LuGaO3 (space group P63cm), temperature: 300, mass of: Lu, mass: 27.0 / Boltzmann equation in r2SCAN, with Lu's mass set to 27 / relative coherence contribution to the lattice thermal conductivity at 300 K (BTE, r2SCAN, one element's mass changed): 6.08 % / r2SCAN BTE 4ph share of heat-carrying phonon scattering at T = 300 K with mass substitution on one element: 2.6 % / mean free path Λ50 at which the normalized cumulative κ_lat reaches 0.5 (r²SCAN BTE, one element's mass modified, T = 300 K): 79.0 nm / a-axis lattice thermal conductivity κ_lat at 300 K with mass substitution on one element (r2SCAN, phonon BTE): 15.26 W/mK / b-axis lattice thermal conductivity at 300 K (BTE, r2SCAN) with the atomic mass of one element changed: 15.26 W/mK / lattice thermal conductivity along the c axis at 300 K (BTE, r2SCAN, one element's mass modified): 16.31 W/mK
Mg3WN4 (space group Pmn21), temperature: 300, mass of: W, mass: 28.0 / Boltzmann equation in r2SCAN, with W's mass set to 28 / relative coherence contribution to the lattice thermal conductivity at 300 K (BTE, r2SCAN, one element's mass changed): 0.73 % / r2SCAN BTE 4ph share of heat-carrying phonon scattering at T = 300 K with mass substitution on one element: 2.8 % / mean free path Λ50 at which the normalized cumulative κ_lat reaches 0.5 (r²SCAN BTE, one element's mass modified, T = 300 K): 133.7 nm / a-axis lattice thermal conductivity κ_lat at 300 K with mass substitution on one element (r2SCAN, phonon BTE): 44.97 W/mK / b-axis lattice thermal conductivity at 300 K (BTE, r2SCAN) with the atomic mass of one element changed: 40.13 W/mK / lattice thermal conductivity along the c axis at 300 K (BTE, r2SCAN, one element's mass modified): 47.64 W/mK
ErBiO3 (space group Pnma), temperature: 300, mass of: Er, mass: 88.9 / Boltzmann equation in r2SCAN, with Er's mass set to 88.9 / relative coherence contribution to the lattice thermal conductivity at 300 K (BTE, r2SCAN, one element's mass changed): 8.59 % / r2SCAN BTE 4ph share of heat-carrying phonon scattering at T = 300 K with mass substitution on one element: 9.6 % / mean free path Λ50 at which the normalized cumulative κ_lat reaches 0.5 (r²SCAN BTE, one element's mass modified, T = 300 K): 30.5 nm / a-axis lattice thermal conductivity κ_lat at 300 K with mass substitution on one element (r2SCAN, phonon BTE): 4.49 W/mK / b-axis lattice thermal conductivity at 300 K (BTE, r2SCAN) with the atomic mass of one element changed: 4.29 W/mK / lattice thermal conductivity along the c axis at 300 K (BTE, r2SCAN, one element's mass modified): 4.94 W/mK
chalcopyrite MgSiAs2, temperature: 300, mass of: Mg, mass: 112.4 / Boltzmann equation in r2SCAN, with Mg's mass set to 112.4 / relative coherence contribution to the lattice thermal conductivity at 300 K (BTE, r2SCAN, one element's mass changed): 0.96 % / r2SCAN BTE 4ph share of heat-carrying phonon scattering at T = 300 K with mass substitution on one element: 8.4 % / mean free path Λ50 at which the normalized cumulative κ_lat reaches 0.5 (r²SCAN BTE, one element's mass modified, T = 300 K): 253.6 nm / a-axis lattice thermal conductivity κ_lat at 300 K with mass substitution on one element (r2SCAN, phonon BTE): 10.78 W/mK / b-axis lattice thermal conductivity at 300 K (BTE, r2SCAN) with the atomic mass of one element changed: 10.78 W/mK / lattice thermal conductivity along the c axis at 300 K (BTE, r2SCAN, one element's mass modified): 9.62 W/mK
zhangpeishanite (BaClF), temperature: 300, mass of: Cl, mass: 79.9 / Boltzmann equation in r2SCAN, with Cl's mass set to 79.9 / relative coherence contribution to the lattice thermal conductivity at 300 K (BTE, r2SCAN, one element's mass changed): 3.95 % / r2SCAN BTE 4ph share of heat-carrying phonon scattering at T = 300 K with mass substitution on one element: 15.5 % / mean free path Λ50 at which the normalized cumulative κ_lat reaches 0.5 (r²SCAN BTE, one element's mass modified, T = 300 K): 13.9 nm / a-axis lattice thermal conductivity κ_lat at 300 K with mass substitution on one element (r2SCAN, phonon BTE): 3.15 W/mK / b-axis lattice thermal conductivity at 300 K (BTE, r2SCAN) with the atomic mass of one element changed: 3.15 W/mK / lattice thermal conductivity along the c axis at 300 K (BTE, r2SCAN, one element's mass modified): 2.33 W/mK
CsCeCuS3 (space group Cmcm), temperature: 300, mass of: S, mass: 79.0 / Boltzmann equation in r2SCAN+rVV10, with S's mass set to 79 / relative coherence contribution to the lattice thermal conductivity at 300 K (BTE, r2SCAN, one element's mass changed): 4.84 % / r2SCAN BTE 4ph share of heat-carrying phonon scattering at T = 300 K with mass substitution on one element: 13.1 % / mean free path Λ50 at which the normalized cumulative κ_lat reaches 0.5 (r²SCAN BTE, one element's mass modified, T = 300 K): 14.6 nm / a-axis lattice thermal conductivity κ_lat at 300 K with mass substitution on one element (r2SCAN, phonon BTE): 2.84 W/mK / b-axis lattice thermal conductivity at 300 K (BTE, r2SCAN) with the atomic mass of one element changed: 0.85 W/mK / lattice thermal conductivity along the c axis at 300 K (BTE, r2SCAN, one element's mass modified): 1.99 W/mK
MgZnO2 (space group P3m1), temperature: 300, mass of: Mg, mass: 65.4 / Boltzmann equation in r2SCAN, with Mg's mass set to 65.4 / relative coherence contribution to the lattice thermal conductivity at 300 K (BTE, r2SCAN, one element's mass changed): 0.18 % / r2SCAN BTE 4ph share of heat-carrying phonon scattering at T = 300 K with mass substitution on one element: 8.1 % / mean free path Λ50 at which the normalized cumulative κ_lat reaches 0.5 (r²SCAN BTE, one element's mass modified, T = 300 K): 104.8 nm / a-axis lattice thermal conductivity κ_lat at 300 K with mass substitution on one element (r2SCAN, phonon BTE): 50.58 W/mK / b-axis lattice thermal conductivity at 300 K (BTE, r2SCAN) with the atomic mass of one element changed: 50.58 W/mK / lattice thermal conductivity along the c axis at 300 K (BTE, r2SCAN, one element's mass modified): 46.53 W/mK
chalcopyrite LiInSe2 (space group I-42d), temperature: 300, mass of: Li, mass: 63.5 / Boltzmann equation in r2SCAN, with Li's mass set to 63.5 / relative coherence contribution to the lattice thermal conductivity at 300 K (BTE, r2SCAN, one element's mass changed): 2.19 % / r2SCAN BTE 4ph share of heat-carrying phonon scattering at T = 300 K with mass substitution on one element: 15.3 % / mean free path Λ50 at which the normalized cumulative κ_lat reaches 0.5 (r²SCAN BTE, one element's mass modified, T = 300 K): 67.8 nm / a-axis lattice thermal conductivity κ_lat at 300 K with mass substitution on one element (r2SCAN, phonon BTE): 4.32 W/mK / b-axis lattice thermal conductivity at 300 K (BTE, r2SCAN) with the atomic mass of one element changed: 4.32 W/mK / lattice thermal conductivity along the c axis at 300 K (BTE, r2SCAN, one element's mass modified): 5.85 W/mK
Rb2Zn3O4 (space group C2/c), temperature: 300, mass of: Rb, mass: 250.0 / Boltzmann equation in r2SCAN, with Rb's mass set to 250 / relative coherence contribution to the lattice thermal conductivity at 300 K (BTE, r2SCAN, one element's mass changed): 12.27 % / r2SCAN BTE 4ph share of heat-carrying phonon scattering at T = 300 K with mass substitution on one element: 8.6 % / mean free path Λ50 at which the normalized cumulative κ_lat reaches 0.5 (r²SCAN BTE, one element's mass modified, T = 300 K): 20.7 nm / a-axis lattice thermal conductivity κ_lat at 300 K with mass substitution on one element (r2SCAN, phonon BTE): 1.69 W/mK / b-axis lattice thermal conductivity at 300 K (BTE, r2SCAN) with the atomic mass of one element changed: 1.64 W/mK / lattice thermal conductivity along the c axis at 300 K (BTE, r2SCAN, one element's mass modified): 2.42 W/mK
CuCd2BSe4 (space group I-4), temperature: 300, mass of: Cd, mass: 200.6 / Boltzmann equation in r2SCAN, with Cd's mass set to 200.6 / relative coherence contribution to the lattice thermal conductivity at 300 K (BTE, r2SCAN, one element's mass changed): 2.91 % / r2SCAN BTE 4ph share of heat-carrying phonon scattering at T = 300 K with mass substitution on one element: 13.9 % / mean free path Λ50 at which the normalized cumulative κ_lat reaches 0.5 (r²SCAN BTE, one element's mass modified, T = 300 K): 121.4 nm / a-axis lattice thermal conductivity κ_lat at 300 K with mass substitution on one element (r2SCAN, phonon BTE): 2.66 W/mK / b-axis lattice thermal conductivity at 300 K (BTE, r2SCAN) with the atomic mass of one element changed: 2.66 W/mK / lattice thermal conductivity along the c axis at 300 K (BTE, r2SCAN, one element's mass modified): 2.09 W/mK
LiGaTeS (space group I212121), temperature: 300, mass of: Li, mass: 107.9 / Boltzmann equation in r2SCAN+rVV10, with Li's mass set to 107.9 / relative coherence contribution to the lattice thermal conductivity at 300 K (BTE, r2SCAN, one element's mass changed): 3.28 % / r2SCAN BTE 4ph share of heat-carrying phonon scattering at T = 300 K with mass substitution on one element: 10.2 % / mean free path Λ50 at which the normalized cumulative κ_lat reaches 0.5 (r²SCAN BTE, one element's mass modified, T = 300 K): 103.0 nm / a-axis lattice thermal conductivity κ_lat at 300 K with mass substitution on one element (r2SCAN, phonon BTE): 2.61 W/mK / b-axis lattice thermal conductivity at 300 K (BTE, r2SCAN) with the atomic mass of one element changed: 2.61 W/mK / lattice thermal conductivity along the c axis at 300 K (BTE, r2SCAN, one element's mass modified): 2.97 W/mK
CdAsP (space group C2), temperature: 300, mass of: P, mass: 121.8 / Boltzmann equation in r2SCAN+rVV10, with P's mass set to 121.8 / relative coherence contribution to the lattice thermal conductivity at 300 K (BTE, r2SCAN, one element's mass changed): 2.00 % / r2SCAN BTE 4ph share of heat-carrying phonon scattering at T = 300 K with mass substitution on one element: 9.0 % / mean free path Λ50 at which the normalized cumulative κ_lat reaches 0.5 (r²SCAN BTE, one element's mass modified, T = 300 K): 60.8 nm / a-axis lattice thermal conductivity κ_lat at 300 K with mass substitution on one element (r2SCAN, phonon BTE): 5.77 W/mK / b-axis lattice thermal conductivity at 300 K (BTE, r2SCAN) with the atomic mass of one element changed: 3.04 W/mK / lattice thermal conductivity along the c axis at 300 K (BTE, r2SCAN, one element's mass modified): 3.72 W/mK
WSeCl3 (space group C2/m), temperature: 300, mass of: Cl, mass: 127.0 / Boltzmann equation in r2SCAN+rVV10, with Cl's mass set to 127 (remark: relaxed again to an a axis 11% shorter than its try's) / relative coherence contribution to the lattice thermal conductivity at 300 K (BTE, r2SCAN, one element's mass changed): 3.91 % / r2SCAN BTE 4ph share of heat-carrying phonon scattering at T = 300 K with mass substitution on one element: 13.6 % / mean free path Λ50 at which the normalized cumulative κ_lat reaches 0.5 (r²SCAN BTE, one element's mass modified, T = 300 K): 18.3 nm / a-axis lattice thermal conductivity κ_lat at 300 K with mass substitution on one element (r2SCAN, phonon BTE): 0.70 W/mK / b-axis lattice thermal conductivity at 300 K (BTE, r2SCAN) with the atomic mass of one element changed: 5.06 W/mK / lattice thermal conductivity along the c axis at 300 K (BTE, r2SCAN, one element's mass modified): 0.67 W/mK
MgCdSi2P4 (space group I-4), temperature: 300, mass of: P, mass: 74.9 / Boltzmann equation in r2SCAN, with P's mass set to 74.9 / relative coherence contribution to the lattice thermal conductivity at 300 K (BTE, r2SCAN, one element's mass changed): 0.52 % / r2SCAN BTE 4ph share of heat-carrying phonon scattering at T = 300 K with mass substitution on one element: 8.3 % / mean free path Λ50 at which the normalized cumulative κ_lat reaches 0.5 (r²SCAN BTE, one element's mass modified, T = 300 K): 290.9 nm / a-axis lattice thermal conductivity κ_lat at 300 K with mass substitution on one element (r2SCAN, phonon BTE): 13.70 W/mK / b-axis lattice thermal conductivity at 300 K (BTE, r2SCAN) with the atomic mass of one element changed: 13.70 W/mK / lattice thermal conductivity along the c axis at 300 K (BTE, r2SCAN, one element's mass modified): 12.78 W/mK
Mg2TeSe (space group R3m), temperature: 300, mass of: Mg, mass: 72.0 / Boltzmann equation in r2SCAN+rVV10, with Mg's mass set to 72 / relative coherence contribution to the lattice thermal conductivity at 300 K (BTE, r2SCAN, one element's mass changed): 0.69 % / r2SCAN BTE 4ph share of heat-carrying phonon scattering at T = 300 K with mass substitution on one element: 15.3 % / mean free path Λ50 at which the normalized cumulative κ_lat reaches 0.5 (r²SCAN BTE, one element's mass modified, T = 300 K): 68.6 nm / a-axis lattice thermal conductivity κ_lat at 300 K with mass substitution on one element (r2SCAN, phonon BTE): 9.13 W/mK / b-axis lattice thermal conductivity at 300 K (BTE, r2SCAN) with the atomic mass of one element changed: 9.13 W/mK / lattice thermal conductivity along the c axis at 300 K (BTE, r2SCAN, one element's mass modified): 7.53 W/mK
half-Heusler ScPtSb, temperature: 300, mass of: Sc, mass: 88.9 / Boltzmann equation in r2SCAN, with Sc's mass set to 88.9 / relative coherence contribution to the lattice thermal conductivity at 300 K (BTE, r2SCAN, one element's mass changed): 0.62 % / r2SCAN BTE 4ph share of heat-carrying phonon scattering at T = 300 K with mass substitution on one element: 7.5 % / mean free path Λ50 at which the normalized cumulative κ_lat reaches 0.5 (r²SCAN BTE, one element's mass modified, T = 300 K): 35.2 nm / a-axis lattice thermal conductivity κ_lat at 300 K with mass substitution on one element (r2SCAN, phonon BTE): 12.46 W/mK / b-axis lattice thermal conductivity at 300 K (BTE, r2SCAN) with the atomic mass of one element changed: 12.46 W/mK / lattice thermal conductivity along the c axis at 300 K (BTE, r2SCAN, one element's mass modified): 12.46 W/mK
Cd3ZnTe4 (space group I-42m), temperature: 300, mass of: Zn, mass: 200.6 / Boltzmann equation in r2SCAN+rVV10, with Zn's mass set to 200.6 / relative coherence contribution to the lattice thermal conductivity at 300 K (BTE, r2SCAN, one element's mass changed): 2.72 % / r2SCAN BTE 4ph share of heat-carrying phonon scattering at T = 300 K with mass substitution on one element: 25.8 % / mean free path Λ50 at which the normalized cumulative κ_lat reaches 0.5 (r²SCAN BTE, one element's mass modified, T = 300 K): 137.8 nm / a-axis lattice thermal conductivity κ_lat at 300 K with mass substitution on one element (r2SCAN, phonon BTE): 4.06 W/mK / b-axis lattice thermal conductivity at 300 K (BTE, r2SCAN) with the atomic mass of one element changed: 4.06 W/mK / lattice thermal conductivity along the c axis at 300 K (BTE, r2SCAN, one element's mass modified): 3.77 W/mK
half-Heusler TiPdSn (space group F-43m), temperature: 300, mass of: Ti, mass: 88.9 / Boltzmann equation in r2SCAN, with Ti's mass set to 88.9 / relative coherence contribution to the lattice thermal conductivity at 300 K (BTE, r2SCAN, one element's mass changed): 0.64 % / r2SCAN BTE 4ph share of heat-carrying phonon scattering at T = 300 K with mass substitution on one element: 4.2 % / mean free path Λ50 at which the normalized cumulative κ_lat reaches 0.5 (r²SCAN BTE, one element's mass modified, T = 300 K): 79.0 nm / a-axis lattice thermal conductivity κ_lat at 300 K with mass substitution on one element (r2SCAN, phonon BTE): 12.46 W/mK / b-axis lattice thermal conductivity at 300 K (BTE, r2SCAN) with the atomic mass of one element changed: 12.46 W/mK / lattice thermal conductivity along the c axis at 300 K (BTE, r2SCAN, one element's mass modified): 12.46 W/mK
tetragonal BiOBr, temperature: 300, mass of: Br, mass: 126.9 / Boltzmann equation in r2SCAN+rVV10, with Br's mass set to 126.9 / relative coherence contribution to the lattice thermal conductivity at 300 K (BTE, r2SCAN, one element's mass changed): 3.29 % / r2SCAN BTE 4ph share of heat-carrying phonon scattering at T = 300 K with mass substitution on one element: 14.6 % / mean free path Λ50 at which the normalized cumulative κ_lat reaches 0.5 (r²SCAN BTE, one element's mass modified, T = 300 K): 29.1 nm / a-axis lattice thermal conductivity κ_lat at 300 K with mass substitution on one element (r2SCAN, phonon BTE): 5.46 W/mK / b-axis lattice thermal conductivity at 300 K (BTE, r2SCAN) with the atomic mass of one element changed: 5.46 W/mK / lattice thermal conductivity along the c axis at 300 K (BTE, r2SCAN, one element's mass modified): 0.86 W/mK
Sc3GaO6 (space group R-3), temperature: 300, mass of: O, mass: 30.0 / Boltzmann equation in r2SCAN, with O's mass set to 30 / relative coherence contribution to the lattice thermal conductivity at 300 K (BTE, r2SCAN, one element's mass changed): 7.85 % / r2SCAN BTE 4ph share of heat-carrying phonon scattering at T = 300 K with mass substitution on one element: 3.1 % / mean free path Λ50 at which the normalized cumulative κ_lat reaches 0.5 (r²SCAN BTE, one element's mass modified, T = 300 K): 43.4 nm / a-axis lattice thermal conductivity κ_lat at 300 K with mass substitution on one element (r2SCAN, phonon BTE): 11.24 W/mK / b-axis lattice thermal conductivity at 300 K (BTE, r2SCAN) with the atomic mass of one element changed: 11.24 W/mK / lattice thermal conductivity along the c axis at 300 K (BTE, r2SCAN, one element's mass modified): 10.48 W/mK
Ag2ZnSiTe4 (space group I-4), temperature: 300, mass of: Si, mass: 118.7 / Boltzmann equation in r2SCAN, with Si's mass set to 118.7 / relative coherence contribution to the lattice thermal conductivity at 300 K (BTE, r2SCAN, one element's mass changed): 6.28 % / r2SCAN BTE 4ph share of heat-carrying phonon scattering at T = 300 K with mass substitution on one element: 22.5 % / mean free path Λ50 at which the normalized cumulative κ_lat reaches 0.5 (r²SCAN BTE, one element's mass modified, T = 300 K): 60.6 nm / a-axis lattice thermal conductivity κ_lat at 300 K with mass substitution on one element (r2SCAN, phonon BTE): 1.36 W/mK / b-axis lattice thermal conductivity at 300 K (BTE, r2SCAN) with the atomic mass of one element changed: 1.36 W/mK / lattice thermal conductivity along the c axis at 300 K (BTE, r2SCAN, one element's mass modified): 1.31 W/mK
Sr3MoO6 (space group R-3), temperature: 300, mass of: Sr, mass: 40.1 / Boltzmann equation in r2SCAN, with Sr's mass set to 40.1 / relative coherence contribution to the lattice thermal conductivity at 300 K (BTE, r2SCAN, one element's mass changed): 8.86 % / r2SCAN BTE 4ph share of heat-carrying phonon scattering at T = 300 K with mass substitution on one element: 3.5 % / mean free path Λ50 at which the normalized cumulative κ_lat reaches 0.5 (r²SCAN BTE, one element's mass modified, T = 300 K): 44.5 nm / a-axis lattice thermal conductivity κ_lat at 300 K with mass substitution on one element (r2SCAN, phonon BTE): 5.49 W/mK / b-axis lattice thermal conductivity at 300 K (BTE, r2SCAN) with the atomic mass of one element changed: 5.49 W/mK / lattice thermal conductivity along the c axis at 300 K (BTE, r2SCAN, one element's mass modified): 4.88 W/mK
La2Sn2O7 (space group Fd-3m), temperature: 300, grain: 20, mass of: O, mass: 4.0 / Boltzmann equation in r2SCAN, with O's mass set to 4 / relative coherence contribution to the lattice thermal conductivity at 300 K (BTE, r2SCAN, one element's mass changed): 4.00 % / r2SCAN BTE 4ph share of heat-carrying phonon scattering at T = 300 K with mass substitution on one element: 6.0 % / mean free path Λ50 at which the normalized cumulative κ_lat reaches 0.5 (r²SCAN BTE, one element's mass modified, T = 300 K): 110.1 nm / a-axis lattice thermal conductivity κ_lat at 300 K with mass substitution on one element (r2SCAN, phonon BTE): 12.03 W/mK / b-axis lattice thermal conductivity at 300 K (BTE, r2SCAN) with the atomic mass of one element changed: 12.03 W/mK / lattice thermal conductivity along the c axis at 300 K (BTE, r2SCAN, one element's mass modified): 12.03 W/mK
ZnInSbTe (space group R3m), temperature: 300, mass of: Sb, mass: 74.9 / Boltzmann equation in r2SCAN+rVV10, with Sb's mass set to 74.9 / relative coherence contribution to the lattice thermal conductivity at 300 K (BTE, r2SCAN, one element's mass changed): 0.70 % / r2SCAN BTE 4ph share of heat-carrying phonon scattering at T = 300 K with mass substitution on one element: 21.6 % / mean free path Λ50 at which the normalized cumulative κ_lat reaches 0.5 (r²SCAN BTE, one element's mass modified, T = 300 K): 90.0 nm / a-axis lattice thermal conductivity κ_lat at 300 K with mass substitution on one element (r2SCAN, phonon BTE): 7.74 W/mK / b-axis lattice thermal conductivity at 300 K (BTE, r2SCAN) with the atomic mass of one element changed: 7.74 W/mK / lattice thermal conductivity along the c axis at 300 K (BTE, r2SCAN, one element's mass modified): 7.79 W/mK